Q: What does r²SCAN give for HfNb3Ag4Ge8 (space group I4mm)?
A: The volumetric mass density is 8.956 g/cm3, the nearest-neighbor distance averaged over all atoms is 2.708 Å, the a is 5.329 Å, the unit cell dimension c is 19.19 Å, the avg. distance from Hf to its 12 NNs is 2.961 Å and the avg. distance from Nb to its 12 NNs is 2.960 Å.

Q: What does HSE give for the neutral iodine vacancy in a sheet of AcTlI (24-site supercell) (remark: doubtful)?
A: The CBM depth below vacuum is 3.36 eV.

Task: estimate the r²SCAN result for the (110) surface of La3Au2Si4 (space group C2/m) (7.9 Å film).
Answer: surface energy 1.12 J/m²

Task: estimate the GGA-PBEsol result for the (010) surface of Mg2La3In4 (space group C2/m) (5.0 Å film).
Answer: surface energy 0.95 J/m²

Task: estimate the vdW-DF2 result for neutral antisite chlorine on the zirconium sublattice in a sheet of ZrCl (36-site supercell) (remark: doubtful).
Answer: work function Φ 4.55 eV

Task: estimate the r2SCAN+rVV10 result for a MgInVCl6(11-20) slab (space group No. 149) (t_film = 12.6 Å).
Answer: surface energy 0.31 J/m²

Q: What does HISS give for oxygen replacing fluorine in ordered Sr0.5Ca0.5F (space group No. 166) (12.5% O substitution) (remark: doubtful: the average over energy may be far from the value at the Fermi level itself, and can even change the other way)?
A: The electronic density of states near the Fermi level (within about 0.4 eV) is 0.210 states/eV per atom.

Q: What does r2SCAN+SOC give for a neutral carbon interstitial defect in MgIn5Se8 (space group No. 119) (28-site supercell, all Δμ = 0 relative to the elemental phases) (remark: doubtful: it includes the strain energy of another functional's geometry)?
A: The defect formation enthalpy ΔHf is 3.79 eV.

Task: estimate the GGA-PBEsol result for carbon replacing oxygen in corundum-type Ti2O3 (on 1 of 24 sublattice sites).
Answer: substitutional energy 4.93 eV

Q: What does r2SCAN+SOC give for a NbRuP(010) slab (space group No. 62) (t_film = 5.6 Å)?
A: The electronic density of states near the Fermi level (within about 0.2 eV) is 0.560 states/eV per atom.

Task: estimate the SOGGA result for an AgGaTe2(010) slab (space group No. 14) (t_film = 4.1 Å) (remark: doubtful: it includes the strain energy of another functional's geometry).
Answer: surface energy 0.26 J/m²

Q: What does GGA-PBEsol give for Fe9Al2In10 (space group No. 5)?
A: The ΔHf is 0.06 eV/atom.

Task: estimate the r²SCAN result for Cs2Cu2CrTe4 (space group C2/m).
Answer: ΔHf -0.64 eV/atom

Q: What does EAM (force field) give for Au5Cu3Ni (space group Fmm2)?
A: The mean atomic volume is 14.7 Å³ per atom.

Q: What does GGA-PBEsol give for selenium replacing phosphorus in Y2Rh5P2 (space group No. 123) (on 1 of 8 sublattice sites)?
A: The substitutional energy is 1.33 eV.

Task: estimate the r²SCAN result for zinc replacing bismuth (site 2 of 2) in BiTaO4 (space group No. 2) (on 1 of 4 sublattice sites).
Answer: total spin moment ms of the cell 0.963 μB and largest atomic spin magnetic moment 0.118 μB

Task: estimate the PBEsol0 result for neutral antisite aluminum on the arsenic sublattice in ordered In0.2Al0.8As0.2Sb0.8 (space group No. 160) (70-site supercell).
Answer: largest atomic spin magnetic moment 0.122 μB

Task: estimate the HSE result for a ZnAl4As4Se(11-20) slab (space group No. 160) (t_film = 4.0 Å).
Answer: CBM depth below vacuum 3.40 eV

Task: estimate the r²SCAN result for ordered Mg0.25Cd0.5Hg0.25Se0.25Te0.75 (space group No. 1).
Answer: avg. distance from Hg to its 4 NNs 2.809 Å

Task: estimate the r2SCAN+SOC result for SrPd4Si2 (space group No. 136) (remark: doubtful: it includes the strain energy of another functional's geometry).
Answer: ΔHf -0.71 eV/atom

Task: estimate the MACE-MPA-0 (machine-learned potential) result for ScGe (space group No. 11).
Answer: mean atomic volume 19.2 Å³ per atom

Q: What does SevenNet-0 (machine-learned potential) give for MgHf2C (space group R-3m)?
A: The ΔHf is -0.56 eV/atom.

Task: estimate the LDA result for lithium replacing magnesium in ordered Mg0.5Zn1.5SiO4 (space group No. 44) (on 1 of 4 sublattice sites) (remark: doubtful: it includes the strain energy of another functional's geometry).
Answer: substitutional energy 2.63 eV

Task: estimate the LDA result for TaFe4In (space group F-43m).
Answer: electronic density of states near the Fermi level (within about 0.4 eV) 0.905 states/eV per atom, spin polarisation of the electronic states near the Fermi level -7.39 % and largest atomic spin magnetic moment 1.778 μB

Q: What does PET-MAD-S 1.6 (machine-learned potential) give for a MgIrZn2(100) slab (space group No. 119) (t_film = 3.8 Å)?
A: The surface energy is 1.03 J/m².

Task: estimate the DD-r2SCANH result for bromine replacing chlorine (6-fold site) in Cs2InCl5 (space group No. 123) (on 1 of 20 sublattice sites).
Answer: computed widest DOS gap near the Fermi level EF 6.431 eV and computed energy gap between occupied and unoccupied states 6.431 eV

Task: estimate the TM result for a neutral oxygen interstitial defect in BaPtSnGe2 (space group No. 107) (25-site supercell, all Δμ = 0 relative to the elemental phases) (remark: doubtful: it includes the strain energy of another functional's geometry).
Answer: defect formation enthalpy ΔHf -2.40 eV

Task: estimate the HSE result for Sb substituting for Ca (site 1 of 2) in Ca2ZnTeO6 (space group R3) (1 in 6) (remark: doubtful: it includes the strain energy of another functional's geometry).
Answer: substitutional energy 6.63 eV

Q: What does HSE give for ScAl2Si (space group No. 119)?
A: The electronic density of states near the Fermi level (within about 0.4 eV) is 0.291 states/eV per atom.

Q: What does r2SCAN+rVV10 give for neutral antisite indium on the manganese sublattice (site 1 of 2) in ordered In0.5Ga0.5MnO3 (space group No. 146) (40-site supercell, all Δμ = 0 relative to the elemental phases) (remark: doubtful: it includes the strain energy of another functional's geometry)?
A: The defect formation enthalpy ΔHf is 1.37 eV.

Task: estimate the HSE result for a 2D sheet of Ni5AsTe2.
Answer: work function Φ 4.57 eV

Q: What does GGA-PBEsol give for a W2MoGe2Si4(110) slab (space group No. 107) (t_film = 9.1 Å)?
A: The electronic density of states near the Fermi level (within about 0.2 eV) is 0.565 states/eV per atom.